DFT results

underdense amorphous InGaZnO₄ of density 5.53 g/cm³, O atom (bonded to 1 In, 1 Ga and 1 Zn at 1.82 to 2.11 Å), undefected host, quenched structure no. 8; LAK on r2SCAN geometries (remark: such values missed their lab check; a learned potential made the glass); quadrupole coupling C_Q of ¹⁷O: 5.29 MHz